Simulation summary

silanol-terminated SiO2(101) in the α-cristobalite structure, α_OH = 4.9 OH/nm² (single silanols only), reaction O-SbBr2* + H2O → O-SbBr(OH)* + HBr (co-reactant's ligand exchange; following O-H* + SbBr3 → O-SbBr2* + HBr; the grafted Sb is bonded to one O of the surface), 1.63 nm² surface cell by r²SCAN+rVV10 => ZPE contribution to the surface reaction barrier E_a, referenced to the adsorbed reactant -0.13 eV, change in the transition-state energy on including ZPE, versus separated reactants -0.01 eV, change in zero-point energy on adsorption, before reaction 0.13 eV, ZPE correction to the reaction energy, separated reactants → separated products -0.04 eV
bare Al(111) surface, reaction C5H5* + H* → CpH (ligand's removal by adsorbed hydrogen; following CpH → C5H5* + H*), 1.10 nm² surface cell by r²SCAN+rVV10 => ΔZPE‡ -0.05 eV, change in the reaction energy on including ZPE, with the products fully separated 0.12 eV
Si0.5Ge0.5(100) fully covered by OH–Si–Ge–H dimers, with the adsorbates on alternating sides of the row, etch step (*Ge)2(*GeH)Si(OH) + HF(g) → (*Ge)2SiF(OH) + *GeH2 (HF breaking the Si-Ge dimer bond), Si site, starting coordination 1 O (1.66 Å) + 3 Ge (2.39, 2.39, 2.46 Å), rupture of the 2.46 Å bond, lateral cell area 1.22 nm² by r²SCAN+rVV10 (remark: one random arrangement of the alloy) => zero-point contribution to the activation barrier measured from the adsorbed reactant -0.12 eV, transition-state ZPVE relative to that of the separated reactants -0.02 eV, change in zero-point energy upon adsorption, before reaction 0.1 eV, zero-point energy difference, product minus isolated reactants 0.03 eV
otherwise adsorbate-free InN(10-10) surface, reaction OH* → O* + H* (decomposition of an adsorbed fragment; the group's H moves to a surface N atom that is three or more bonds from its site, and its O atom bonds to a surface In atom that is two bonds from its site) at two bonded surface atoms (In-OH and N-H), 1.61 nm² surface cell by r²SCAN+rVV10 => ΔZPE‡ -0.09 eV, ZPE(final state) − ZPE(initial state) 0.02 eV
(0001) surface of β-Si3N4 terminated by F (6.0 nm⁻²) and NH (6.0 nm⁻²), etch step (*N)2SiF2 + H2O(g) → (*N)SiF2(OH) + *NH (H2O breaking the Si-N back bond; once the site has reacted with 1 HF; the site also has a dative bond to *NH2), 1.50 nm² surface cell by r²SCAN+rVV10 => zero-point contribution to the activation barrier measured from the adsorbed reactant 0.00 eV, transition-state ZPVE relative to that of the separated reactants 0.08 eV, change in zero-point energy upon adsorption, before reaction 0.08 eV
Cl-terminated Si(100)-(2×1) (one Cl per dimer atom), etch step (*Si)2(*SiCl)SiCl + CF3(g) → (*Si)2SiCl(CF3) + *SiCl• (CF3• breaking the Si-Si dimer bond), 1.18 nm² surface cell by r²SCAN+rVV10 => zero-point contribution to the activation barrier measured from the adsorbed reactant 0.01 eV, transition-state ZPVE relative to that of the separated reactants 0.01 eV, change in zero-point energy upon adsorption, before reaction 0 eV, zero-point energy difference, product minus isolated reactants 0.05 eV
bare InSb(110), reaction Ga(C2H5)3(g) → Ga(C2H5)2* + C2H5* (dissociative adsorption; Ga(C2H5)2 goes to the Sb atom and C2H5 to the In atom) at two bonded surface atoms (bare In and bare Sb), 1.80 nm² surface cell by r²SCAN+rVV10 => ZPE contribution to the surface reaction barrier E_a, referenced to the adsorbed reactant 0.00 eV, change in the transition-state energy on including ZPE, versus separated reactants 0.01 eV, change in zero-point energy on adsorption, before reaction 0.01 eV, zero-point vibrational contribution to the energy of reaction, with the separated reactants as the zero of energy and the product as the final state -0.01 eV
HfF4(-111), ligand transfer F* + SiCl2(CH3)2 → Cl* + SiFCl(CH3)2, which hands Cl to a top Hf atom (originally bonded to 6 F), 1.78 nm² cell by r²SCAN+rVV10 => zero-point energy contribution to the activation energy from the adsorbed state 0.00 eV, difference in zero-point vibrational energy between the transition state and the separated reactants 0.04 eV, ZPVE correction to the adsorption energy before reaction 0.04 eV, ZPE correction to the reaction energy (separated reactants → separated products) 0.01 eV
GaN(000-1) surface with hydrogen adatoms, reaction GeH4(g) + H* → GeH3* + H2(g) (exchange with a surface group; the molecule's Ge atom gives one of its own H atoms to the leaving group, and takes the surface's) at a surface N atom, fractional H surface coverage 0.75, slab supercell with 1.05 nm² surface area per side by r²SCAN+rVV10 => ZPVE correction to the energy barrier, referenced to an intermediate -0.16 eV, change in the transition-state energy on including ZPE, versus separated reactants -0.25 eV, change in zero-point energy on adsorption, before reaction 0.04 eV, ZPE correction to the reaction energy, separated reactants → separated products -0.19 eV
(110) surface of GaAs capped with one OH on each top-layer Ga and one H on each top-layer As, etch step *Ga + *OH + HF(g) + NH3(g) → *Ga-F + H2O(g) + NH3(g) (HF turning OH into H2O, with NH3 as the proton's relay), 1.35 nm² surface cell by r²SCAN+rVV10 (remark: the surface is metastable, as it has a lower form) => zero-point energy contribution to the activation energy from the adsorbed state 0.01 eV, difference in zero-point vibrational energy between the transition state and the separated reactants 0.18 eV, ZPE correction to the co-adsorption energy of the two molecules in the pre-reaction state 0.18 eV, ZPE correction to the reaction energy (separated reactants → separated products) 0.02 eV
clean AlAs(110), reaction GaCl3(g) → GaCl2* + Cl* (dissociative adsorption; GaCl2 goes to the As atom and Cl to the Al atom) at two bonded surface atoms (bare Al and bare As), 1.36 nm² cell by r²SCAN+rVV10 (remark: the saddle may be that of another motion) => zero-point vibrational energy (ZPVE) correction to the barrier from the adsorbed state 0.00 eV, vibrational zero-point contribution to the saddle-point energy relative to the reactants at infinite separation 0.02 eV
bare Co(0001) surface, reaction F* + BF2* → BF3 (ligand's removal by a reducing agent's fragment; following BF3 → BF2* + F*; the grafted B is bonded to two Co of the surface), 0.84 nm² surface cell by r²SCAN+rVV10 => ΔZPE‡ -0.02 eV, change in the reaction energy on including ZPE, with the products fully separated 0.05 eV